Calculated properties

DFT-LDA gives the (010) surface of ZrCuGa in Pnma (4.1 Å film) an electronic density of states near the Fermi level (within about 0.2 eV) of 0.954 states/eV per atom.

HSE gives triclinic LiCdBO$_{3}$ in P$\bar{1}$ a calculated smallest direct gap of 4.298 eV.